| Compound | Case | Theory | Remark | Result |
|---|---|---|---|---|
| Mo(PF3)6(a) → Mo(PF3)5(a) + PF3(a) on nitrogen-precovered molybdenum (110) at 4.6 N nm⁻² | 1.75 nm² cell | optB88-vdW//rev-vdW-DF2 | the same calculation in rev-vdW-DF2 missed its lab check on clean surfaces' barriers; the layer rearranges into a higher form than its reference, and a lower one may exist; the search may have missed a lower arrangement of the layer; only an estimate, as no saddle converged | activation barrier from the adsorbed reactant 2.00 eV; energy of the transition state relative to the gas-phase reactant 1.19 eV |
| surface reaction C2H2_ads → CHC_ads + H_ads on single-crystal Ir(100) | - | optB88-vdW//rev-vdW-DF2 | the same calculation in rev-vdW-DF2 missed its lab check | activation barrier from the adsorbed reactant 1.00 eV; energy of the transition state relative to the gas-phase reactant -2.55 eV |
| reaction Sc(Me-amd)Cp2* → Sc(Me-amd)(Cp)* + (Cp)* on Al/Sc-terminated Al3Sc(111) precovered with 10.3 Sc per nm² | 2.03 nm² cell, Me-amd: N,N'-dimethylacetamidinate | rev-vdW-DF2 | this method missed its lab check on clean surfaces' barriers; the program warned about an electronic state; an adsorbate's ring lies on the surface, and has nearly left its metal; an adsorbed state may be short-lived; it may split as it lands; the path may rise further; only an estimate, as no saddle converged | activation barrier from the adsorbed reactant 0.09 eV |
| SiH2Cl2* → SiH2Cl* + Cl* on NbSi2(10-12), Si-terminated, 3.9 N(CH3)2 nm⁻² precoverage | 1.53 nm² cell | RPBE//rev-vdW-DF2 | an adsorbed state may be short-lived; it may split as it lands; the barrier may be far too high, as the path may not begin at the reactant's lowest pose; the layer rearranges into a higher form than its reference, and a lower one may exist; getting through the layer probably has a higher barrier; the saddle is mainly another motion than the bond's breaking; further bonds break past the saddle; the reactant is unbound in this method, so this means little | activation barrier from the adsorbed reactant 1.26 eV |
| CH3C(CH)OH* dissociating to CH3C(CH)O* + H* on Al/Cu-terminated η2-CuAl(001) (b < c < a) | - | RPBE//rev-vdW-DF2 | - | activation barrier from the adsorbed reactant 0.46 eV |
| Ti(C6H6)2* fragmentation step giving Ti(C6H6)* + C6H6* on a TiN(100) slab with an N/Ti mixed termination | - | rev-vdW-DF2 | this method missed its lab check; the path may rise further; only an estimate, as no saddle converged | activation barrier from the adsorbed reactant 2.02 eV; energy of the transition state relative to the gas-phase reactant 1.09 eV |
| SiHCl3* → SiHCl2* + Cl* on CoSi2(111), Si-terminated, 6.3 CH2CHCH2 nm⁻² precoverage | 1.12 nm² cell | optB88-vdW//rev-vdW-DF2 | the same calculation in rev-vdW-DF2 missed its lab check on clean surfaces' barriers; the surface itself rearranges; the search may have missed a lower arrangement of the layer; the barrier may be too low, as DFT didn't follow the whole path | activation barrier from the adsorbed reactant 3.48 eV; energy of the transition state relative to the gas-phase reactant 2.89 eV |
| reaction Co(acac)2* → Co(acac)* + acac* on Co/Si-terminated CoSi(100) precovered with 10.2 H per nm² | 1.56 nm² cell, acac: acetylacetonate | optB88-vdW//rev-vdW-DF2 | the same calculation in rev-vdW-DF2 missed its lab check on clean surfaces' barriers; DFT didn't follow the whole path | activation barrier from the adsorbed reactant 1.64 eV; energy of the transition state relative to the gas-phase reactant -0.12 eV |
| cleavage of SiHCl3* into SiCl3* and H* on the (111) face of Ni/Si-terminated NiSi predosed with 1.3 iPr-amd per square nanometre | 1.54 nm² cell, iPr-amd: N,N'-diisopropylacetamidinate | rev-vdW-DF2 | this method missed its lab check on clean surfaces' barriers; the layer rearranges into a higher form than its reference, and a lower one may exist | activation barrier from the adsorbed reactant 0.53 eV; energy of the transition state relative to the gas-phase reactant 0.05 eV |
| the reaction CH3OH* → CH2OH* + H* on Si/Ti-terminated Ti5Si3(0001) | - | r2SCAN+rVV10//rev-vdW-DF2 | the same calculation in rev-vdW-DF2 missed its lab check; run without spin, with rev-vdW-DF2's change with spin added; the program warned about an electronic state | activation barrier from the adsorbed reactant 0.71 eV; energy of the transition state relative to the gas-phase reactant -0.48 eV |
| reaction RhCl(CO)* → RhCl* + CO* on Si-terminated MnP-type RhSi(011) (axes b < a < c) precovered with 3.8 Cl per nm² | 1.58 nm² cell | RPBE//rev-vdW-DF2 | the barrier may be too high, as the path starts above the reactants' lowest state; the saddle has no imaginary mode on a rigid slab | activation barrier from the adsorbed reactant 1.06 eV; reverse activation barrier from the separately adsorbed products 0.68 eV |
| the reaction CH3CH2OH* → CH3CH2O* + H* on Ru(0001) precovered with 5.9 Cl per nm² | 1.02 nm² cell | r2SCAN+rVV10//rev-vdW-DF2 | the same calculation in rev-vdW-DF2 missed its lab check on clean surfaces' barriers | activation barrier from the adsorbed reactant 1.06 eV; reverse activation barrier from the separately adsorbed products 1.07 eV; energy of the transition state less that on the clean surface, both relative to the gas 0.15 eV |
| RhCl(CO)2(a) → RhCl(CO)(a) + CO(a) on silicon-precovered rhodium (211) at 3.7 Si nm⁻² | 1.07 nm² cell | optB88-vdW//rev-vdW-DF2 | the same calculation in rev-vdW-DF2 missed its lab check on clean surfaces' barriers; a bond is so stretched that an adsorbate may be little more than its pieces; a ligand is bound by another atom than usual; an adsorbed state may be short-lived; it may split as it lands | activation barrier from the adsorbed reactant 0.02 eV |
| SiH3N(CH3)2* dissociation to SiH2N(CH3)2* and H* on CH3-precovered (8.8 nm⁻²), Si-terminated C54-TiSi2(111) | 1.36 nm² cell | rev-vdW-DF2 | this method missed its lab check on clean surfaces' barriers; the surface itself rearranges; an adsorbed state may be short-lived; it may split as it lands; the barrier may be far too high, as the path may not begin at the reactant's lowest pose; the layer rearranges into a higher form than its reference, and a lower one may exist; may include a further rebuilding of the surface | activation barrier from the adsorbed reactant 1.07 eV |
| dissociation step *CHCCCC → *CHCCC + *C on the (110) facet of RuAl terminated by both Al and Ru | - | RPBE//rev-vdW-DF2 | - | activation barrier from the adsorbed reactant 1.02 eV |
| adsorbed Al(CH3)ClI → adsorbed Al(CH3)I + adsorbed Cl on θ-CuAl2(101) with Al/Cu termination | - | r2SCAN+rVV10//rev-vdW-DF2 | the same calculation in rev-vdW-DF2 missed its lab check | activation barrier from the adsorbed reactant 0.07 eV; energy of the transition state relative to the gas-phase reactant -1.75 eV |
| reaction Pt(CH2)(CH3)2(Cp)* → Pt(CH3)2(Cp)* + CH2* on Pt(111) | - | RPBE//rev-vdW-DF2 | an adsorbate's ring lies on the surface, and has nearly left its metal | activation barrier from the adsorbed reactant 0.33 eV |
| reaction HI* → H* + I* on Al-terminated γ-TiAl(110) precovered with 7.3 I per nm² | 1.37 nm² cell | RPBE//rev-vdW-DF2 | the surface itself rearranges; the layer rearranges into a lower form than its reference; the layer has a lower arrangement that the search missed; counts from the reactant's rearranged layer; the search may have missed a lower arrangement of the layer; may include a further rebuilding of the surface; the reactant is unbound in this method, so this means little | activation barrier from the adsorbed reactant 0.81 eV |
| the reaction Mo(CO)6* → Mo(CO)5* + CO* on Si-terminated tetragonal MoSi2(112) precovered with 19.4 Mo per nm² | 1.65 nm² cell | r2SCAN+rVV10//rev-vdW-DF2 | the same calculation in rev-vdW-DF2 missed its lab check on clean surfaces' barriers; an adsorbed state may be short-lived; only an estimate, as no saddle converged; the top lies below the separated reactants or products | activation barrier from the adsorbed reactant -0.17 eV |
| Ta(CH3)3Cl2(ads) → Ta(CH2)(CH3)2Cl2(ads) + H(ads) on Al3Ta(110) (Al termination, Ta precoverage 17.9 nm⁻²) | 1.4 nm² cell | r2SCAN+rVV10//rev-vdW-DF2 | the same calculation in rev-vdW-DF2 missed its lab check on clean surfaces' barriers; it may split as it lands | activation barrier from the adsorbed reactant 0.26 eV |
| reaction ScCp3* → Sc(cyclo[CCHCHCHCH])Cp2* + H* on Sc/Si-terminated ScSi(010) (axes c < a < b) | - | rev-vdW-DF2 | this method missed its lab check; an adsorbate's ring lies on the surface, and has nearly left its metal | activation barrier from the adsorbed reactant 0.40 eV |
| the reaction Si3H8* → SiH3SiHSiH3* + H* on Si-terminated TaSi2(10-12) precovered with 3.9 N(CH3)2 per nm² | 1.53 nm² cell | RPBE//rev-vdW-DF2 | an adsorbed state may be short-lived; it may split as it lands; the saddle has no imaginary mode on a rigid slab; the layer rearranges into a higher form than its reference, and a lower one may exist; the saddle is mainly another motion than the bond's breaking; the reactant is unbound in this method, so this means little | activation barrier from the adsorbed reactant 1.87 eV |
| splitting of adsorbed SiCl3F into adsorbed SiCl3 and one fluorine adatom on the silicon-terminated (210) face of HfSi (axis lengths b < c < a) | - | rev-vdW-DF2 | this method missed its lab check; the path may rise further; only an estimate, as no saddle converged; further bonds break past the saddle | activation barrier from the adsorbed reactant 0.12 eV; energy of the transition state relative to the gas-phase reactant -0.49 eV |